ZnBiSb (space group P41212) was studied in r2SCAN+rVV10, where its ΔE_f equals 0.05 eV atom⁻¹.
rhombohedral BaHfB2O6 (space group R-3, rhombohedral) was studied in r²SCAN, where its ΔE_f equals -3.21 eV atom⁻¹.